Computed values

Formula, Space group, Case, Method, Remark, Result
H⁻ + InH₂·py channel in gas-phase DEA to the pyridine adduct InH₃·py, -, py: pyridine, r²SCAN-D4//ωB97X-D3(BJ), not checked against measurements, thermochemical threshold energy at 0 K 2.33 eV
non-crystalline Ga-Zn oxide of metal composition Ga:Zn = 1:2, -, "O atom (bonded to 4 Zn at 1.94 to 2.19 Å), pristine, quenched model 2", HSE06 on r²SCAN geometries, "such values missed their lab check; a learned potential made the glass; the sign means little, as η is near 1", quadrupole coupling C_Q of ¹⁷O 3.02 MHz
free pair of neutral lithium and ruthenium atoms, -, "head-on impact, CM-frame energies, lowest electronic state obtained", scalar-relativistic ωB97M-V, not checked against measurements, distance of closest approach (at 1 eV) 1.595 Å; distance of closest approach (at 3 eV) 1.407 Å; distance of closest approach (at 10 eV) 1.157 Å; distance of closest approach (at 30 eV) 0.942 Å; distance of closest approach (at 100 eV) 0.700 Å; distance of closest approach (at 300 eV) 0.4982 Å
monoclinic (P21/c) ZrO2 with Ce on 12.5% of the cation sites, -, "clamped to the polar phase's (001) plane at 0% biaxial strain, in its own lowest orientation, one quasi-random Zr28Ce4O64 cell", r2SCAN meta-GGA, not checked against measurements, shortest edge of the pseudocubic cell 5.123 Å; middle edge of the pseudocubic cell 5.323 Å; longest edge of the pseudocubic cell 5.362 Å
gas-phase dissociation VCl3(NMe2)⁻ → VCl2(NMe2) + Cl⁻, -, -, ωB97M-V//ωB97X-D3(BJ), not checked against measurements, dissociation energy at 0 K 2.81 eV
aluminum nitride, -, "Sb-on-Al substitution, neutral defects, 1 × 10²⁰ cm⁻³, directionally averaged", PBEsol (partly with r²SCAN force constants) + T-matrix and Boltzmann transport, the same calculation in r2SCAN missed its lab check, lattice thermal conductivity at 300 K (with only the defect's mass change) 128 W/(m K); lattice thermal conductivity at 300 K (with only the defect's force-constant change) 121 W/(m K)
gaseous Fe(CO), -, name: carbonyliron, ωB97M-V without VV10//ωB97X-D3(BJ), a ground state's spin is unsure, dipole moment 0.58 D
zinc-blende GeSi, -, "Mn-on-Ge substitution, ordered structure, neutral charge state, 3 unpaired electrons", r2SCAN meta-GGA, "rough, as its electronic state depends on the k-points", displacement of Mn from the lattice site 0.05 Å
free pair of neutral nitrogen and hafnium atoms, -, "collision treated classically, repulsive wall only, lowest state found, as a function of relative translational energy", scalar-relativistic CCSD(T), "not checked against measurements; less sure, as one determinant describes the pair poorly", momentum-transfer cross section (at 100 eV) 2.62 Å²; momentum-transfer cross section (at 300 eV) 1.63 Å²; momentum-transfer cross section (at 1000 eV) 0.841 Å²; momentum-transfer cross section (at 3000 eV) 0.402 Å²
ZrF₄(1̄11) in the β phase, -, "reaction Zr* + 4 F* + NH3(g) → Zr vacancy + ZrF4(NH3)(g) at a top Zr atom (originally bonded to 6 F), cell area 1.80 nm²", rev-vdW-DF2//r²SCAN+rVV10, not checked against measurements, overall reaction energy per atom removed 1.09 eV
free pair of neutral tungsten atoms, -, "head-on impact, CM-frame energies, lowest electronic state obtained", scalar-relativistic Hartree-Fock, not checked against measurements, distance of closest approach (at 300 eV) 0.979 Å; distance of closest approach (at 1000 eV) 0.756 Å; distance of closest approach (at 3000 eV) 0.577 Å
reaction Ir(acac)3* → Ir(acac)2* + acac* on Ir(111) precovered with 3.7 NH per nm², -, "1.61 nm² cell, acac: acetylacetonate", rev-vdW-DF2, this method missed its lab check on clean surfaces' barriers; the search may have missed a lower arrangement of the layer, activation barrier from the adsorbed reactant 1.55 eV; energy of the transition state relative to the gas-phase reactant 0.38 eV
pristine TiN(100), -, "surface N atom (bonded to 5 Ti, and to Mo of the adsorbate; 0.1 Å below the adsorbate-free surface's top heavy atom) beside intact adsorbed MoO2Cl2, surface coverage 0.86 nm⁻²", PBEsol ΔSCF on r²SCAN+rVV10 geometries, "its lab check passed, but had no case like this", "core-level N 1s binding energy (from the Fermi level, calibrated to one measured line) 398.09 eV; core-level N 1s binding-energy shift (relative to the substrate's own line) 0.66 eV"
gaseous XeF4, -, name: xenon tetrafluoride, binary-encounter-Bethe (BEB) theory on Hartree-Fock orbitals with an ωB97M-V threshold, not checked against measurements, total electron-impact ionization cross section at 200 eV 6.71 Å²; total electron-impact ionization cross section at 500 eV 4.45 Å²; total electron-impact ionization cross section at 1000 eV 2.84 Å²
the gas-phase ion-pair formation e⁻ + MnO3 → MnO2⁺ + O⁻ + e⁻, -, -, ωB97M-V//ωB97X-D3(BJ), "not checked against measurements; unsure, as CCSD(T) disagrees; the double hybrid and the other functionals disagree; a ground state's spin is unsure", thermochemical threshold energy at 0 K 12.30 eV
CH₃Cl adsorbed on CoSi₂(110) exposing both Co and Si atoms, -, -, detailed balance with unit sticking on optB88-vdW//rev-vdW-DF2, the same calculation in rev-vdW-DF2 missed its lab check on binding energies, log10 of the desorption rate constant in s⁻¹ (200 °C) 9.5; log10 of the desorption rate constant in s⁻¹ (300 °C) 10.4; log10 of the desorption rate constant in s⁻¹ (400 °C) 11.0
amorphous-phase InGaZnO₄, -, "O atom (bonded to 1 In, 2 Ga and 1 Zn; 3.28 Å from the defect) at interstitial H (charge +1; as a hydroxyl; nearest metals Ga at 2.4 Å, In at 2.5 Å, In at 2.7 Å, In at 2.9 Å and In at 3.0 Å)", LAK on r²SCAN geometries, "such values missed their lab check; a learned potential made the glass; the sign means little, as η is near 1", quadrupole coupling C_Q of ¹⁷O 2.20 MHz
the reaction N2H4* → NH2NH* + H* on Mo(110) precovered with 8.9 Cl per nm², -, 1.12 nm² cell, rev-vdW-DF2, "not checked against measurements; the layer rearranges into a higher form than its reference, and a lower one may exist", reaction energy (each species adsorbed separately) -0.51 eV
gas-phase dissociative ionization e⁻ + WOCl4(SMe2) → WOCl3(SMe2)⁺ + Cl + 2 e⁻, -, -, B2GP-PLYP-D3(BJ)//ωB97X-D3(BJ), not checked against measurements, thermochemical threshold energy at 0 K 9.99 eV
ruthenium aluminide, "Pm3̄m, No. 221", "free-standing 0.75 nm thick (100) film, 5 atomic layers, symmetric Al termination", r2SCAN meta-GGA, -, relaxed interlayer spacing (layers 1 and 2 from the top) 1.232 Å; relaxed interlayer spacing (layers 2 and 3 from the top) 1.549 Å; relaxed interlayer spacing (layers 3 and 4 from the top) 1.549 Å
gas-phase dissociation SiMe2(NEtMe) → SiMe(NEtMe) + CH3, -, -, B2GP-PLYP-D3(BJ)//ωB97X-D3(BJ), not checked against measurements, bond dissociation energy at 0 K 2.02 eV
CoCl2(10-14), -, "reaction Co(HCOO)* + Cl* → Co vacancy + CoCl(HCOO)(g) at a top Co atom (originally bonded to 5 Cl), 1.49 nm² cell", ωB97M-V//r²SCAN+rVV10, not checked against measurements, desorption energy of the etch product 3.10 eV
N on O's site in amorphous Ga-Zn oxide (Ga:Zn = 1:5), -, "at an O site originally bonded to Zn at 1.89 Å, Zn at 1.94 Å, Zn at 1.96 Å, Zn at 2.19 Å", HSE06 hybrid DFT, "a learned potential made the glass; not checked against measurements, and a related check on crystals missed; the RPA puts such levels lower in energy; one site in one model", transition level below conduction band (+1/-1) 0.88 eV
gaseous RuBr, -, name: ruthenium monobromide, ωB97M-V//ωB97X-D3(BJ), "not checked against measurements; includes a large, rough spin-orbit shift; not a one-electron transition, so may not be a spectrum's first strong band", vertical electron affinity 1.20 eV; anion vertical detachment energy 1.33 eV
intermediate in the gas-phase exchange of ligands between BCl₃ and AlI₃ to give BCl₂I and AlClI₂, -, "singlet, with both the reactant and the product bonds", ωB97M-V//ωB97X-D3(BJ), not checked against measurements, enthalpy at 298 K relative to the separated reactants -12.5 kJ/mol
3C-SiC (space group F-43m) doped with 1.8×10²¹ cm⁻³ As occupying 3.7% of the Si sites, -, "neutral dopants in a periodic supercell, undoped r2SCAN lattice parameters, without SOC", r2SCAN meta-GGA, not checked against measurements, Fermi level above the conduction band edge (undoped host with as many electrons in jellium) 0.712 eV
(001)-oriented ferroelectric KNbO₃ film (P4mm) sandwiched between short-circuited TiC(001) electrodes, -, "16 cation planes thick, ending in NbO2 below and KO above, rock-salt TiC strained to fit the film, abrupt single-domain model, at the top electrode", PBEsol on r²SCAN+rVV10 geometries, "the same calculation in r2SCAN+rVV10 missed its lab check; the electrode is strained by up to 8.1%; sensitive to the k-mesh; carriers spilled into the film in r2SCAN+rVV10, so barriers and fields reflect a pinned band edge, not the interface; includes any change in the interface's bonding", change in the electron barrier on polarization switching (pointing away from the electrode minus toward it) 0.59 eV
monoclinic hafnium oxide, "P2₁/c, No. 14", "interstitial N atom, total magnetic moment 0 μB for q = +1 and 1 μB for q = 0, metastable configuration at q = +1", HISS, a lower electronic state was found; the host also self-traps holes; such values missed their lab check, vertical emission energy if radiative (hole capture at charge 0) 0.52 eV
Ru(0001) under 1.5% of biaxial compression, -, -, DFT (PBEsol), -, work function 5.25 eV
gas-phase dissociative electron attachment e⁻ + InMe2(nBu) → InMe(nBu)⁻ + CH3, -, -, B2GP-PLYP-D3(BJ)//ωB97X-D3(BJ), not checked against measurements, thermochemical threshold energy at 0 K 1.38 eV
clean tungsten (110) surface, -, "reaction HfCp(NMe2)3 → C11H22HfN3* + H* (by C-H scission; HfCp(NMe2)3 = (cyclopentadienyl)tris(dimethylamido)hafnium) at a full inhibitor layer of butanethiol (bound by BuSH → C4H9* + S* + ½ H2; 2.7 per nm²), less one molecule per cell,, 1.48 nm² slab cell, gas phase at 10 Pa", transition-state theory on r²SCAN+rVV10, not checked against measurements; an unconfirmed saddle; with estimated vibrations, Arrhenius activation energy of the reaction from the adsorbed state (250 °C) 0.39 eV; log10 of the prefactor of the reaction from the adsorbed state in s⁻¹ (250 °C) 13.1; log10 of the rate constant of the reaction from the adsorbed state in s⁻¹ (250 °C) 9.4; log10 of the reverse rate constant in s⁻¹ (250 °C) 2.4; log10 of the reaction probability per collision (250 °C) -1.3
SnO2, P42/mnm, "slip by [100] on (001), between atomic planes 1.60 Å apart", HSE06 on r²SCAN geometries, not checked against measurements, unstable stacking fault energy (also relaxed sideways) 4214 mJ/m²